Calculated properties

Calculations on an O atom (neighbours Zn at 1.97 Å (which has 4 O), Zn at 2.13 Å (5 O), In at 2.18 Å (6 O), In at 2.21 Å (5 O)) in a-InGaZnO4 (cooling rate 3 K/ps) (melt-quench model no. 8, without defects, 1 eV smearing, energy calibration from the experimental ZnO peak position) with LAK with a full core hole on r2SCAN geometries (remark: not checked against measurements; a learned potential made the glass) yield a peak cross-section of the O K-edge absorption (1st of 3 peaks) of 1.31 Mb, a peak cross-section of the O K-edge absorption (2nd of 3 peaks) of 0.53 Mb and a peak cross-section of the O K-edge absorption (3rd of 3 peaks) of 0.44 Mb.

Calculations on an O atom (neighbours Ga at 1.80 Å (which has 4 O), Ga at 1.82 Å (3 O); 2.64 Å from the defect) at an O vacancy (charge 0; the missing O was bonded to 1 In and 2 Ga; nearest metals Ga at 1.3 Å, Ga at 1.8 Å, In at 2.4 Å, Ga at 3.3 Å and Ga at 3.6 Å) in non-crystalline In-Ga oxide of metal composition In:Ga = 1:5 (smeared by 1 eV, energy axis anchored to the peak position measured for ZnO) with r2SCAN with a full core hole (remark: not checked against measurements; a learned potential made the glass) yield a peak cross-section of the O K-edge absorption (1st of 5 peaks) of 0.75 Mb, a peak cross-section of the O K-edge absorption (2nd of 5 peaks) of 0.68 Mb, a peak cross-section of the O K-edge absorption (3rd of 5 peaks) of 0.79 Mb, a peak cross-section of the O K-edge absorption (4th of 5 peaks) of 0.59 Mb and a peak cross-section of the O K-edge absorption (5th of 5 peaks) of 0.52 Mb.

With r2SCAN with a full core hole, we obtain for an O atom (of a hydroxyl; neighbours Zn at 2.12 Å (which has 5 O), In at 2.18 Å (5 O), In at 2.34 Å (6 O); H at 0.987 Å; 0.99 Å from the defect) at interstitial H (charge +1; as a hydroxyl; nearest metals In at 2.5 Å, Zn at 2.5 Å, In at 2.6 Å, In at 2.8 Å and In at 3.0 Å) in amorphous multicomponent oxide with In, Ga and Zn cations in a mole ratio of 4:1:1 (smeared by 1 eV, energy axis anchored to the peak position measured for ZnO) (remark: not checked against measurements; a learned potential made the glass) a peak cross-section of the O K-edge absorption (the only peak) of 1.50 Mb.

With r2SCAN with half a core hole, we obtain for an O atom (neighbours In at 2.09 Å (which has 5 O), In at 2.17 Å (5 O), In at 2.19 Å (6 O), In at 2.35 Å (6 O)) in non-crystalline In-Zn oxide of metal composition In:Zn = 2:1 (melt-quench model no. 7, without defects, 1 eV smearing, energy calibration from the experimental ZnO peak position) (remark: not checked against measurements; a learned potential made the glass) a peak cross-section of the O K-edge absorption (1st of 2 peaks) of 1.33 Mb and a peak cross-section of the O K-edge absorption (2nd of 2 peaks) of 0.88 Mb.